Simulation summary

* PtTeSe, 2D sheet: HSE06 (remark: doubtful) conduction band minimum below the vacuum level 3.69 eV
* PdNiGeSi (Pmn21): PBE E_f -0.40 eV atom⁻¹
* rhombohedral Li2TaSbO6 (R3): r2SCAN0 calculated largest energy gap near the Fermi level 5.958 eV, calculated HOMO-LUMO gap 5.958 eV
* rhombohedral MnZnTe2 (R3m), neutral point defect V_Te (next to 3 Mn and 1 Zn), 28-atom supercell: LDA (remark: not the ground state) max. atomic spin moment ms 4.697 Bohr magnetons